copper selenide CuSe in Cmcm, No. 63, -0.8% biaxial strain in the (001) plane by GGA-PBE → average DOS within approximately ±0.4 eV of the Fermi level 0.340 states/eV per atom
ZrVSi2 in Pmc21 by GGA-PBEsol → density 5.410 g/cc, mean nearest-neighbour distance 2.487 Å, lattice parameter a 3.684 Å, b 5.043 Å, c-axis lattice parameter 6.554 Å, mean bond length between the V site and its 7 nearest neighbours 2.639 Å
AgCu4NiSn2 intermetallic in R3m, No. 160 by GGA-PBEsol → atomic volume 14.4 Å³/atom
MnCoSb2As2 in Pm, No. 6, +3.6% shear strain between [010] and [001] by MACE-MPA-0 (machine-learned potential) → energy difference ΔE with respect to the unstrained lattice 3.656 meV atom⁻¹, shear stress σs 1.759 GPa
GeSi2N4 in Pm, -2% uniaxial strain along [001] by GGA-PBE → maximum first-shell bond length around silicon 1.781 Å, average transverse strain 0.554 %
potassium strontium vanadium oxide KSrVO4 in Pnma, No. 62, +1.5% biaxial strain in the (100) plane by rSCAN (remark: doubtful) → conduction-band effective mass 5.48 mₑ
rubidium platinum palladium fluoride Rb4PtPdF12 in R-3m, No. 166, -2.4% biaxial strain in the (0001) plane by PET-OMat-S (machine-learned potential) → atomic volume 18.4 Å³/atom
iridium nickel silicide IrNiSi in F-43m, No. 216 by GGA-PBE (remark: without LO-TO splitting) → highest Γ-point phonon frequency 255 cm^-1
ruthenium cobalt silicide RuCoSi4 in R-3m, No. 166 by MACE-MPA-0 (machine-learned potential) (remark: doubtful: it relaxed to a cell whose proportions differ from the given one's by over 8%) → minimum optical phonon frequency ω_min at the Γ point (imaginary modes negative) 85.96 cm^-1
SnPbSTe in R3m, at 1.5 GPa by rev-vdW-DF2 → atomic volume 28.2 Å³/atom
Ag2PbSbI in P3m1, No. 156 by LDA (remark: doubtful: the gap is so narrow that the bands may be inverted) → conduction-band effective mass 0.21 mₑ
Ga3AlIn2N6 in P31m, +1.5% uniaxial strain along [1-100] by mBJ → conduction-band effective mass 0.22 mₑ